Nb2SSe3 in P-6m2 (+0.5% biaxial strain in the (0001) plane) was studied in PBE+D3(BJ), where its a-axis length equals 3.415 Å, its unit cell dimension c equals 24.72 Å, its D_calc equals 6.050 g cm⁻³, its average nearest-neighbor distance equals 2.555 Å, its min. Se–1NN distance equals 2.593 Å and its longest Se–X distance (X = first-shell neighbor) equals 2.611 Å.

Within r²SCAN, In₃GaAl₂N₆ in P3m1, No. 156 is found to have an a-axis length of 3.334 Å, a unit cell dimension c of 16.38 Å, a D_calc of 5.817 g cm⁻³, an average nearest-neighbor distance of 1.989 Å, a min. Al–1NN distance of 1.877 Å and a longest Al–X distance (X = first-shell neighbor) of 1.999 Å.

Within GGA-PBEsol, SrYCoO₄ in I4mm, No. 107 is found to have an a-axis length of 3.697 Å, a unit cell dimension c of 11.87 Å, a D_calc of 6.130 g cm⁻³ and an average nearest-neighbor distance of 2.020 Å.

Experimentally, Bi (A7, R-3m) at ambient pressure has a density of 9.8 g/cm³ (293 K). Bi (bismuth) in P4/nmm, No. 129 (at 1.5 GPa) was studied in GGA-PBE, where its a-axis length equals 4.569 Å, its unit cell dimension c equals 3.258 Å, its D_calc equals 10.21 g cm⁻³, its average nearest-neighbor distance equals 3.249 Å, its longest Bi–X distance (X = first-shell neighbor) equals 3.258 Å and its relative change in volume ΔV/V_0 equals -3.517 %.

Within GGA-PBE, Zn6S5Se in P3m1 is found to have an a-axis length of 3.881 Å, a unit cell dimension c of 19.05 Å, a D_calc of 4.222 g cm⁻³ and an average nearest-neighbor distance of 2.365 Å.

Within PBE+U, GdOs2Pd2B4 in P42 is found to have an a-axis length of 7.608 Å and a unit cell dimension c of 4.066 Å.

Y₂Cr₅Ga₉ in I4/mmm, No. 139 was studied in GGA-PBE, where its a-axis length equals 6.209 Å and its unit cell dimension c equals 13.50 Å.

Within GGA-PBE, Sn3Si4Ge7 in R3m (+1.5% biaxial strain in the (0001) plane) is found to have an a-axis length of 4.207 Å, a unit cell dimension c of 70.79 Å, a D_calc of 4.485 g cm⁻³, an average nearest-neighbor distance of 2.489 Å, a min. Ge–1NN distance of 2.416 Å and a longest Ge–X distance (X = first-shell neighbor) of 2.688 Å.

Within GGA-PBEsol, ZnGeSi2N4 in I-4 (at 6 GPa) is found to have an a-axis length of 4.649 Å, a unit cell dimension c of 8.012 Å, a D_calc of 4.799 g cm⁻³, an average nearest-neighbor distance of 1.839 Å, a min. Ge–1NN distance of 2.226 Å and a longest Ge–X distance (X = first-shell neighbor) of 2.226 Å.

Within PBE+D3(BJ), Ga₄TeSeS₂ in P3m1, No. 156 ((0001) in-plane biaxial strain of -1%) is found to have an a-axis length of 3.738 Å, a unit cell dimension c of 15.92 Å, a D_calc of 4.739 g cm⁻³, an average nearest-neighbor distance of 2.442 Å, a min. Te–1NN distance of 2.595 Å and a longest Te–X distance (X = first-shell neighbor) of 2.595 Å.

Within GGA-PBE, Al2PAs in P3m1 (+2% biaxial strain in the (0001) plane) is found to have an a-axis length of 4.043 Å, a unit cell dimension c of 6.455 Å, a D_calc of 2.905 g cm⁻³, an average nearest-neighbor distance of 2.430 Å, a min. As–1NN distance of 2.481 Å and a longest As–X distance (X = first-shell neighbor) of 2.491 Å.

Sr4Co6MoO16 in Fmm2 was studied in PBE+U, where its a-axis length equals 13.81 Å, its unit-cell parameter b equals 13.82 Å and its unit cell dimension c equals 9.794 Å.

Within r²SCAN, HfTiTa₂Si₈ in Pm, No. 6 ((001) in-plane biaxial strain of -3.6%) is found to have an a-axis length of 6.879 Å, a unit-cell parameter b of 3.456 Å, a unit cell dimension c of 7.491 Å, a D_calc of 7.787 g cm⁻³, an average nearest-neighbor distance of 2.452 Å and a min. Ti–1NN distance of 2.506 Å.

Within r2SCAN+D3(BJ), Mo4SSe7 in Pm (+3% biaxial strain in the (001) plane) is found to have an a-axis length of 5.858 Å, a unit-cell parameter b of 3.383 Å, a unit cell dimension c of 12.78 Å, a D_calc of 6.353 g cm⁻³, an average nearest-neighbor distance of 2.517 Å and a min. S–1NN distance of 2.427 Å.

Within PBE+D3(BJ), WMoSe₂Te₂ in P3m1, No. 156 (at 3 GPa) is found to have an a-axis length of 3.348 Å, a unit cell dimension c of 12.86 Å, a D_calc of 9.213 g cm⁻³, an average nearest-neighbor distance of 2.587 Å, a min. Mo–1NN distance of 2.524 Å and a longest Mo–X distance (X = first-shell neighbor) of 2.699 Å.

Fe₄TiGeO₈ in I4̄m2, No. 119 was studied in PBE+U, where its a-axis length equals 6.089 Å and its unit cell dimension c equals 8.524 Å.

Measurements on unstrained MnS2 (Pa-3) find a density of 3.46 g/cm³. Within GGA-PBEsol, MnS2 in Pnnm (+1.5% uniaxial strain along [100]) is found to have an a-axis length of 4.695 Å, a unit-cell parameter b of 5.475 Å, a unit cell dimension c of 3.166 Å, a D_calc of 4.858 g cm⁻³, an average nearest-neighbor distance of 2.210 Å and a min. S–1NN distance of 2.210 Å.

Within GGA-PBE, AgPd in P3m1, No. 156 ((112̄0) in-plane biaxial strain of -1.2%) is found to have an a-axis length of 2.830 Å, a unit cell dimension c of 9.263 Å, a D_calc of 10.94 g cm⁻³, an average nearest-neighbor distance of 2.807 Å, a min. Pd–1NN distance of 2.787 Å and a longest Pd–X distance (X = first-shell neighbor) of 2.885 Å.

Within GGA-PBE, MnAl₂Pb₃ in R3̄c, No. 167 is found to have an a-axis length of 5.907 Å and a unit cell dimension c of 29.51 Å.

In₄Sb₃P in P4̄3m, No. 215 was studied in GGA-PBEsol, where its a-axis length equals 6.359 Å, its D_calc equals 5.524 g cm⁻³ and its average nearest-neighbor distance equals 2.682 Å.

Within rev-vdW-DF2, SnPbSeTe in R3m (-3.6% uniaxial strain along [0001]) is found to have an a-axis length of 4.490 Å, a unit cell dimension c of 20.93 Å, a D_calc of 7.260 g cm⁻³, an average nearest-neighbor distance of 3.077 Å, a min. Sn–1NN distance of 3.027 Å and a longest Sn–X distance (X = first-shell neighbor) of 3.167 Å.

TaW₂O₈ in Amm2, No. 38 (-0.8% strain applied along the [010] axis) was studied in GGA-PBEsol, where its a-axis length equals 3.804 Å, its unit-cell parameter b equals 6.495 Å, its unit cell dimension c equals 10.30 Å, its D_calc equals 8.834 g cm⁻³, its average nearest-neighbor distance equals 1.912 Å and its min. O–1NN distance equals 1.893 Å.

Within PBE+U, In₄Fe₂O₉ in Pbam, No. 55 is found to have an a-axis length of 6.849 Å, a unit-cell parameter b of 8.938 Å and a unit cell dimension c of 6.717 Å.

Experimentally, unstrained MnBr2 (P-3m1) has a density of 4.385 g/cm³ (298 K, specific gravity 25/4 C). Within r2SCAN+rVV10, MnBr₂ (manganese(II) bromide) in C2/m, No. 12 ((001) in-plane biaxial strain of -0.8%) is found to have an a-axis length of 6.587 Å, a unit-cell parameter b of 3.802 Å, a unit cell dimension c of 6.668 Å, a D_calc of 4.526 g cm⁻³, an average nearest-neighbor distance of 2.671 Å and a min. Br–1NN distance of 2.671 Å.

HfZrMo₄N₆ in P3m1, No. 156 was studied in GGA-PBE, where its a-axis length equals 2.929 Å, its unit cell dimension c equals 17.34 Å, its D_calc equals 9.508 g cm⁻³ and its average nearest-neighbor distance equals 2.205 Å.

In5PSb4 in R3m (-0.75% uniaxial strain along [0001]) was studied in GGA-PBE, where its a-axis length equals 4.608 Å, its unit cell dimension c equals 55.94 Å, its D_calc equals 5.290 g cm⁻³, its average nearest-neighbor distance equals 2.778 Å, its min. P–1NN distance equals 2.581 Å and its longest P–X distance (X = first-shell neighbor) equals 2.743 Å.

AsTe in Fm-3m (+0.8% uniaxial strain along [111]) was studied in GGA-PBE, where its a-axis length equals 5.925 Å, its D_calc equals 6.467 g cm⁻³, its average nearest-neighbor distance equals 2.963 Å, its min. As–1NN distance equals 2.963 Å, its longest As–X distance (X = first-shell neighbor) equals 2.963 Å and its average transverse strain equals -0.344 %.

Within GGA-PBEsol, NbReGe₂Si₂ in Cm, No. 8 is found to have an a-axis length of 8.719 Å, a unit-cell parameter b of 3.252 Å, a unit cell dimension c of 6.560 Å, a D_calc of 9.258 g cm⁻³, an average nearest-neighbor distance of 2.638 Å and a β (conventional cell) of 112.0 deg.

Ag₅CuSn₂ in Immm, No. 71 ((010) in-plane biaxial strain of +0.8%) was studied in GGA-PBE, where its a-axis length equals 3.642 Å, its unit-cell parameter b equals 4.290 Å, its unit cell dimension c equals 20.70 Å, its D_calc equals 8.629 g cm⁻³, its average nearest-neighbor distance equals 2.827 Å and its min. Sn–1NN distance equals 3.020 Å.

Within GGA-PBE, WMoCo₆ in P6̄m2, No. 187 ((112̄0) in-plane biaxial strain of +1.6%) is found to have an a-axis length of 5.151 Å, a unit cell dimension c of 4.153 Å, a D_calc of 11.17 g cm⁻³, an average nearest-neighbor distance of 2.489 Å, a min. Co–1NN distance of 2.457 Å and a longest Co–X distance (X = first-shell neighbor) of 2.654 Å.

Within GGA-PBEsol, Li₂AsCl in P6̄m2, No. 187 (at 6 GPa) is found to have an a-axis length of 3.604 Å, a unit cell dimension c of 11.17 Å, a D_calc of 3.284 g cm⁻³, an average nearest-neighbor distance of 2.422 Å, a min. As–1NN distance of 2.278 Å and a longest As–X distance (X = first-shell neighbor) of 2.615 Å.

Cd₄SSeTe₂ in Pm, No. 6 ((001) in-plane biaxial strain of -1.5%) was studied in GGA-PBEsol, where its a-axis length equals 7.092 Å, its unit-cell parameter b equals 4.334 Å, its unit cell dimension c equals 7.735 Å, its D_calc equals 5.699 g cm⁻³, its average nearest-neighbor distance equals 2.613 Å and its min. Te–1NN distance equals 2.748 Å.